We ran r2SCAN on r2SCAN+rVV10 geometries on one Xe atom in densified amorphous SiO2 (at one cell's lowest site, centred 2.41 Å from the nearest atom of the undisturbed glass, closest contact Xe to O 2.92 Å) (remark: not checked against measurements; the glass is a bond-switching model) and found that its insertion energy (from the gas phase, negative when bound) is 1.61 eV.
When the antipolar Pbca phase of Hf0.5Zr0.5O2 with Ba substituted on 6.25% of the cation sites and 3.12% of the O sites vacant for charge compensation (fully relaxed, single Hf15Zr15Ba2O62 SQS) is calculated with r2SCAN+rVV10, the effective coordination number around Ba is 7.1, the average bond length of Ba is 2.632 angstrom, the effective coordination number around Hf is 6.6, the average bond length of Hf is 2.125 angstrom, the effective coordination number around Zr is 6.5 and the average bond length of Zr is 2.142 angstrom.
When the band of the symmetric Mo-O stretch of O bonded to Hf and Mo (mixed with the skeletal bend at Hf bonded to seven O; one mode per cell) at the reacting site after the step O-H* + MoO2Cl2 → O-MoO2Cl* + HCl on (-111) facet of monoclinic HfO2 hydroxylated to 2.3 terminal and 2.3 bridging OH sites per nm² (A_cell = 1.3 nm²) is calculated with DFT-PBEsol (remark: not checked against measurements; the product may have lower forms), the infrared intensity per cell for polarization perpendicular to the surface is 50 km/mol.
We ran CCSD(T)//ωB97X-D3(BJ) on dissociative electron attachment to gas-phase CHFI2 yielding F⁻ and CHI2 (remark: not checked against measurements) and found that its thermochemical threshold E_th(0 K) is 1.04 eV.
When the ligand-dissociation step Ru(CH3C(CH)C(CH2)CH3)* ⟶ Ru* + CH3C(CH)C(CH2)CH3* at the Ru(10-15) surface is calculated with optB88-vdW//rev-vdW-DF2 (remark: this method puts whole depositions too far uphill), the ΔE of reaction with adsorbates at infinite separation is 0.23 eV.
We ran r2SCAN on HSE06 geometries on Tc on Si's site in diamond cubic Si (Fd-3m) (charge 0, spin 1/2, about D2d symmetry, nucleus: Si with 4 Si at 2.36 Å, 5.93 Å from the atom with the most spin, mean of 4 alike) (remark: the isotropic part lacks core polarization) and found that its isotropic ²⁹Si hyperfine parameter A_iso is -1.42 MHz and its anisotropic HF interaction constant b for ²⁹Si (defined by A∥ = a + 2b) is -0.56 MHz.
When Cu on In's site in bixbyite In2O3 (Ia-3) (charge 0, spin 1, on the In site with 6 O at a mean 2.18 Å, about S6 symmetry, nucleus: Cu with 6 O at 2.05 to 2.06 Å, part of the defect and with the most spin) is calculated with r2SCAN on HSE06 geometries (remark: transition-metal guests' couplings missed their lab check; much of the isotropic part may be the PAW potential's error; the orbital term is left out, and may be large), the ⁶³Cu isotropic hyperfine constant is -249 MHz.
We ran LAK on r2SCAN geometries on an O atom (bonded to 1 In, 2 Ga and 1 Zn; 3.44 Å from the defect) at an O vacancy (charge +2; the missing O was bonded to 2 In and 2 Zn; nearest metals Zn at 1.6 Å, Zn at 1.9 Å, In at 2.5 Å, In at 2.6 Å and Ga at 3.0 Å) in amorphous InGaZnO4 (cooled at 270 K/ps) (remark: such values missed their lab check; a learned potential made the glass; includes a lasting rearrangement of the glass) and found that its electric quadrupole coupling constant C_Q of the O-17 nucleus is 2.57 MHz.
We ran harmonic transition-state theory on optB88-vdW//rev-vdW-DF2 on the reaction vtms* → Si(CH3)3* + CH2CH* on Cu(111) (vtms: vinyltrimethylsilane, SiC5H12) (remark: the same calculation in rev-vdW-DF2 missed its lab check on barriers) and found that its 200 °C forward rate constant, log10(k/s⁻¹) is 1.7, its 300 °C forward rate constant, log10(k/s⁻¹) is 3.5, its 400 °C forward rate constant, log10(k/s⁻¹) is 4.7, its 300 °C reverse rate constant per site at unit coverages, log10(k/s⁻¹) is 7.8 and its log10 of the reaction probability per gas-surface collision at 300 °C is -8.4.
When Ni-terminated δ-Ni2Si(100) with Pt substituted for one Ni atom 0.7 Å below the surface (shortest axis b, longest axis c) is calculated with RPBE on rescaled rev-vdW-DF2 geometries (remark: the same calculation in rev-vdW-DF2 missed its lab check on pure metals), the segregation energy ΔE_seg referenced to a like site 3.8 Å beneath the surface (negative values favour this site) is -0.48 eV.
We ran r2SCAN+rVV10 on the removal of one surface atom as MoO2Cl2(g) on Mo(110), with half a layer of O in threefold hollows (2×1), after adsorbing 7.2 Cl per nm² (1.12 nm² cell) (remark: not checked against measurements; a rebuilt layer, which a real surface needn't reach; an upper bound) and found that its ΔE_removal at the most favorable site found, with any ligands drawn from the surface is 3.51 eV.
We ran LAK on r2SCAN geometries on an O atom (bonded to 2 In and 1 Ga; 2.34 Å from the defect) at interstitial H (charge +1; as a hydroxyl; nearest metals Ga at 2.4 Å, In at 2.7 Å, Ga at 2.8 Å, Ga at 3.0 Å and In at 3.2 Å) in amorphous indium gallium oxide with an atomic In:Ga ratio of 2:1 (remark: such values missed their lab check; a learned potential made the glass) and found that its electric quadrupole coupling constant C_Q of the O-17 nucleus is 4.78 MHz.
When an In atom (bonded to 6 O; 3.95 Å from the defect) at an O vacancy (charge +2; the missing O was bonded to 3 In and 1 Zn; nearest metals In at 2.1 Å, In at 2.2 Å, Zn at 2.4 Å, In at 2.8 Å and Zn at 3.5 Å) in a-In–Ga–Zn–O with cation ratio In:Ga:Zn = 1:1:2 is calculated with DFT-r2SCAN (remark: such values missed their lab check, which had only other elements; a learned potential made the glass; includes a lasting rearrangement of the glass), the indium-115 quadrupolar coupling C_Q is -63 MHz and the η (EFG) is 0.49.
We ran DFT-r2SCAN on Ru segregant at the Ta-terminated Cu(111)/WC-type TaN(0001) coincidence interface (interfacial solute density of one atom per 0.66 nm², 4:3 surface cells in coincidence at 30°, TaN side strained by -0.6% and -0.6%) (remark: this method missed its lab check; an idealized interface, with no sites tried inside the TaN; the host has moments that may be an artifact; the conductor would break within itself first) and found that its Rice-Wang change in work of separation per solute atom, solute on the Cu fracture surface (negative if embrittling) is 1.19 eV and its solute-induced change in work of separation, with the solute on the Cu side after fracture is 0.29 J/m^2.
We ran ωB97M-V//ωB97X-D3(BJ) on the gas-phase ion-pair formation e⁻ + Ir(hfac)(cod) → Ir(hfac)⁻ + cod⁺ + e⁻ (cod: 1,5-cyclooctadiene, hfac: hexafluoroacetylacetonato) (remark: not checked against measurements; the double hybrid and the other functionals disagree; spin-contaminated) and found that its thermochemical threshold E_th(0 K) is 11.88 eV.
We ran ωB97M-V//ωB97X-D3(BJ) on gaseous CuOCl (remark: the singlet is spin-contaminated, so the true gap may be twice this) and found that its relative energy of the singlet (triplet taken as zero) is 40.3 kJ mol⁻¹.